crystal & symmetry & theory & net magnetization [μB/atom] \\
\hline
NaAgSi & F-43m & r2SCAN & 0.00 \\